Computed values

optB88-vdW predicts that BaSr2Ag6 (space group P6/mmm) has a density of states within about 0.4 eV of the Fermi level of 0.395 states/eV per atom.